rutile SnO2 [P42/mnm], Al on Sn's site, net spin 2 μB at charge +1 and 1 μB at charge 0 by DD-r²SCAN (remark: such values missed their lab check) => classical (Franck-Condon) emission energy for radiative electron capture at charge +1 1.69 eV, vertical excitation energy from the VBM to the defect level, initial charge state +1 2.30 eV
gaseous MoBr(CO)4, name: bromotetracarbonylmolybdenum by G0W0@ωB97X-D3(BJ)//ωB97X-D3(BJ) (remark: not checked against measurements) => IE of occupied level 19, numbered from the top with degenerate levels merged 19.8 eV, IE of occupied level 20, numbered from the top with degenerate levels merged 23.1 eV, IE of occupied level 21, numbered from the top with degenerate levels merged 35.1 eV, IE of occupied level 22, numbered from the top with degenerate levels merged 35.9 eV
the reaction CH3NCH2* → CH3NCH* + H* on Sc/Si-terminated ScSi(010) (axes c < a < b) by harmonic transition-state theory on optB88-vdW//rev-vdW-DF2 (remark: the same calculation in rev-vdW-DF2 missed its lab check on barriers) => log₁₀ of the forward rate constant k_f (s⁻¹) at 200 °C 6.8, log₁₀ of the forward rate constant k_f (s⁻¹) at 300 °C 7.9, log₁₀ of the forward rate constant k_f (s⁻¹) at 400 °C 8.8, log10 of the reverse rate constant in s⁻¹ at 300 °C, per site at unit coverages 7.3, log10 of the reaction probability per gas-surface collision at 300 °C 0.0
zinc-blende ZnS [F-43m], N on S's site, net spin 1 μB at charge +2 and 0 μB at charge +1 by r2SCAN meta-GGA (remark: it has rearranged away from the named sites; one charge would lose its carrier to a band; such values missed their lab check) => effective mode energy in charge state +2, one-dimensional +2/+1 configuration coordinate 13 meV, relaxation energy in charge state +1, from the equilibrium geometry of charge state +2 0.95 eV, S (q = +1, from the q = +2 geometry) 38, effective mode energy in charge state +1, one-dimensional +2/+1 configuration coordinate 24 meV, spectral width of the emission at T = 0 K (e⁻ capture, initial q = +2) 0.20 eV
low-density non-crystalline InGaZnO4 (mass density 5.53 g/cm³), O atom (bonded to 1 In, 1 Ga and 2 Zn; 3.28 Å from the defect) at an O vacancy with one H 2.7 Å away (charge -1; as H on metal; the missing O was bonded to 2 In and 1 Zn; the metals nearest to the vacant site are Zn at 1.7 Å, In at 1.7 Å, In at 2.3 Å, Zn at 3.2 Å and In at 3.3 Å) by HSE06 on r²SCAN geometries (remark: such values missed their lab check; a learned potential made the glass; metals trap two of the electrons, and in HSE06 such forms are almost never as stable as charge +1) => electric quadrupole coupling constant C_Q of the O-17 nucleus 2.45 MHz
a-InGaZnO (In:Ga:Zn = 2:3:1), O atom (neighbours In at 2.05 Å (which has 5 O), In at 2.08 Å (6 O), In at 2.13 Å (6 O)), pristine, quenched model 5, 1 eV broadening, energies calibrated against the measured ZnO peak by LAK with a full core hole on r²SCAN geometries (remark: such values missed their lab check; a learned potential made the glass) => O K-edge absorption threshold (taken at a cross-section of 0.25 Mb) 531.15 eV, absorption-weighted mean photon energy ⟨E⟩ at the O K edge from 528 to 548 eV 538.28 eV, O K-edge XANES peak energy (peak 1 of 3) 532.7 eV, O K-edge photoabsorption peak location (no. 2 of 3) 537.1 eV, O K-edge absorption peak energy (3rd of 3 peaks) 542.6 eV
hydroxylated α-Al2O3(0001) (15.3 bridging OH/nm²), surface O atom (bonded to 2 Al, and to Si of the adsorbate; accepting an H bond from O; 0.1 Å above the adsorbate-free surface's top heavy atom; one of 2 alike) beside the adsorbed product of the step O-H* + O-Si(OEt)3* → (O)2Si(OEt)2* + EtOH (earlier: Si(OEt)4 binds at O-H and loses OEt as EtOH), surface coverage 0.73 nm⁻² by r²SCAN on r²SCAN+rVV10 geometries (remark: the product may have lower forms) => Bader atomic charge q(O) in the electronic ground state -1.64 e, Bader charge on O in the core-hole state, including the charge of the hole -0.93 e
reaction of adsorbed Al(CH3)3 with adsorbed ZrCl4 to adsorbed Al(CH3)3Cl and adsorbed ZrCl3 on Al-terminated D0₂₃-ZrAl3(110) by optB88-vdW//rev-vdW-DF2 (remark: the same calculation in rev-vdW-DF2 missed its lab check) => ΔE‡ from the separately adsorbed reactants 1.53 eV
gaseous GeFCl, name: chlorofluorogermylene by binary-encounter-Bethe (BEB) theory on G0W0 levels//ωB97X-D3(BJ) (remark: not checked against measurements) => Maxwellian electron-impact ionization rate coefficient at T_e = 2 eV 1.4e-16 m³/s, Maxwellian electron-impact ionization rate coefficient at T_e = 3 eV 1.3e-15 m³/s, Maxwellian electron-impact ionization rate coefficient at T_e = 5 eV 9.5e-15 m³/s, Maxwellian electron-impact ionization rate coefficient at T_e = 10 eV 5.2e-14 m³/s
Y adatom on a free-standing 1H-MoSe2 monolayer with two neighbouring V_Se2 column vacancies, top and bottom Se missing in each by rev-vdW-DF2 on r²SCAN+rVV10 geometries (remark: the same calculation in r2SCAN+rVV10 missed its lab check) => binding energy at the most stable site, relative to the free atom (positive = bound) 5.93 eV, most favourable site energy, adatom on the perfect sheet taken as zero -3.89 eV
hexagonal Ti3SiC2 [P6_3/mmc], vacancy-mediated migration of Cr, Si-site substitutional–vacancy pair, vacancy also on the Si site by r2SCAN meta-GGA => net atomic charge of Cr from Bader analysis, lowest-energy state -0.14 e, Cr magnetic moment in the lowest-energy configuration 3.06 μB, relaxation volume in the lowest-energy state 5.0 Å³, shortest Cr-Ti distance in the lowest-energy state 2.75 Å, shortest Cr-Si distance in the lowest-energy state 2.80 Å
thermal ALD of HfSi on Si-terminated HfSi(210) (axes b < c < a) from Hf(N(CH3)2)3Cp, then SiH3N(CH3)2, doses: 10 Pa for 2 s then 100 Pa for 10 s, with 5 s purges by a mean-field microkinetic model on optB88-vdW//rev-vdW-DF2 (worse than guessing on published processes) (remark: this model missed its lab check; the model has no sink for the precursor's carbon, so any that stays limits growth; no growth of HfSi, with solid Si3N4 favoured; that may be false, as this functional puts deposition too far uphill) => net growth per cycle (GPC) of Hf at 100 °C 0.00 atoms/nm², net growth per cycle (GPC) of Si at 100 °C 0.00 atoms/nm², net growth per cycle (GPC) of Hf at 200 °C 0.00 atoms/nm², net growth per cycle (GPC) of Si at 200 °C 0.00 atoms/nm²
unsupported 6-cation-layer (001) slab cleaved from ferroelectric o-ZrO2 (Pca21), polarization along c, 1×2 surface cell, positive and negative polar surfaces bearing 2 OH⁻ and 2 H⁺ respectively, Lu-doped (2 on Zr sites, with 1 O vacancy, per 53 Å² cell), dopants in the surface cation layer on the negative side by r²SCAN+rVV10 (remark: not checked against measurements; sensitive to the arrangement of H) => change in the vacuum level difference across the slab relative to the undoped slab (positively polarised face minus negatively polarised face) -0.82 eV
entrance-channel complex of the gas-phase NbCl5 + CH3SH → Nb(CH3S)Cl4 + HCl protolysis, total electron spin 0 by PBE0-D3(BJ)//ωB97X-D3(BJ) (remark: not checked against measurements) => enthalpy relative to the separated reactants at 298 K -69.5 kJ/mol
Al0.75Sc0.25N in the flat-layer P6_3/mmc-type hexagonal structure (planarity imposed), with Ca on 2.08% and Si on 2.08% of cation sites, fully relaxed Al34Sc12SiCaN48 supercell, one special quasi-random structure by r²SCAN+rVV10 => average Bader charge per Al atom 2.51 e, average Bader charge per Sc atom 1.88 e, average Bader charge per Ca atom 1.38 e, average Bader charge per Si atom 3.14 e, average Bader charge per N atom -2.34 e
amorphous GaZnO_x (Ga/Zn = 2/1), O atom (bonded to 2 Ga and 2 Zn; to 2 Ga and 1 Zn without the defect; 2.57 Å from the defect) at an O vacancy with one H 3.6 Å away (charge -1; as H on metal; the missing O was bonded to 2 Ga and 1 Zn; the metals nearest to the vacant site are Ga at 1.5 Å, Ga at 1.6 Å, Zn at 2.1 Å, Ga at 3.2 Å and Ga at 3.2 Å) by r2SCAN meta-GGA (remark: such values missed their lab check; a learned potential made the glass; metals trap two of the electrons; includes a lasting rearrangement of the glass) => electric quadrupole coupling constant C_Q of the O-17 nucleus 4.92 MHz, electric-field-gradient (EFG) asymmetry η 0.69
gas-phase formation of Hf(SiCl3)F3 and HF from HfF4 and SiHCl3 by silylation by PBE0-D3(BJ)//ωB97X-D3(BJ) (remark: not checked against measurements; the saddle lies below the separated products) => activation enthalpy at 298 K relative to the separated reactants on the singlet surface 185.1 kJ/mol
amorphous InGaO_x (In/Ga = 1/2), O atom (bonded to 1 In and 2 Ga; 3.93 Å from the defect) at an O vacancy holding one H (charge -1; as H on metal; the missing O was bonded to 3 Ga; nearest metals Ga at 1.6 Å, Ga at 2.1 Å, Ga at 2.9 Å, In at 3.1 Å and In at 3.4 Å) by r2SCAN meta-GGA (remark: not checked against measurements; a learned potential made the glass; metals trap two of the electrons, and in HSE06 such forms are almost never as stable as charge +1; includes a lasting rearrangement of the glass; without the cell's charged background, about 0.2 eV higher per unit of positive charge; with the core hole its sign may differ) => initial-state O 1s core-level shift (CLS) from the mean O binding energy in the defect-free film -0.20 eV, defect-induced initial-state shift in the O 1s binding energy of the same atom -0.15 eV
the fourth transition state in the aqueous cleavage of the B-N bond of B(NH2)2-NHB(NH2)2 (a cluster model of boron nitride) by HF with H3O⁺, 3 further explicit waters, etchant at 1 mol/L, its parts already together, associative path; at this point: H transfer by B3LYP-D4/C-PCM => B–N(leaving group) distance 1.581 Å, magnitude of the unstable-mode frequency 726 cm^-1
α-cristobalite SiO2(101) with 4.9 single silanols per nm², C atom (in C4H13N2O3Si; bonded to 3 H and N; one of 3 alike) of the adsorbed product of the step O-SiH(NMe2)2* + O3 → O-SiH(NMe2)(NMeCH2-OOOH)* (earlier: SiH(NMe2)3 binds at O-H and loses NMe2 as HNMe2), coverage 0.61 per nm² by r²SCAN ΔSCF on r²SCAN+rVV10 geometries (remark: its lab check passed, but had no case like this; the product may have lower forms) => BE(C 1s) relative to E_vac of the surface prior to adsorption (single-line experimental calibration) 291.39 eV
HfF4(100), ligand transfer F* + Al(CH3)3 → CH3* + AlF(CH3)2, which hands CH3 to a top Hf atom (originally bonded to 6 F; already with 1 CH3 in place of as many F), 1.52 nm² cell by ωB97M-V//r²SCAN+rVV10 (remark: not checked against measurements) => adsorption energy before reaction (negative if bound) -1.16 eV, reaction energy before product desorption, relative to the separated reactants -1.48 eV, net reaction energy including product desorption, relative to the separated reactants, for the lowest-energy surface form found 0.40 eV
bare Ge(100), with buckled dimers (p(2×2)), band of the symmetric N-C stretch of CH3 bonded to N (the lower in wavenumber of 2 such; one mode per cell) at the reacting site after the step Hf(NMe2)4 → Hf(NMe2)3* + NMe2*, 1.3 nm² cell by DFT (PBEsol) (remark: not checked against measurements; another conformer than in r2SCAN+rVV10; the product may have lower forms; rough, from few k-points) => infrared intensity per cell, sum of the two in-plane polarizations 160 km/mol
first transition state in the aqueous oxidation of the Si-H bond of SiH2(SiH3)-H (a cluster model of silicon) by H2O2 with F⁻, 3 further explicit waters, etchant at 1 mol/L, its parts already together, multistep oxidation; at this point: Si-F forms by ωB97M-V/SMD//B3LYP-D4 => Wiberg bond index (WBI) for the Si-H bond to the departing group 0.84, q_IAO(central Si) 0.46 e, IAO charge on the leaving H -0.24 e, bond order (Wiberg) of the nascent Si–F bond 0.14
amorphous In-Zn oxide (In:Zn = 1:2), O atom (neighbours Zn at 1.95 Å (which has 4 O), Zn at 2.00 Å (4 O), In at 2.06 Å (6 O), In at 2.31 Å (5 O)), defect-free, quenched sample 1, 1 eV broadening, energy scale calibrated to ZnO's measured peak by r²SCAN with half a core hole (remark: such values missed their lab check; a learned potential made the glass) => O K-edge absorption threshold (taken at a cross-section of 0.25 Mb) 531.15 eV, absorption-weighted mean photon energy ⟨E⟩ at the O K edge from 528 to 548 eV 538.88 eV, O K-edge XANES peak energy (peak 1 of 2) 533.3 eV, O K-edge photoabsorption peak location (no. 2 of 2) 540.5 eV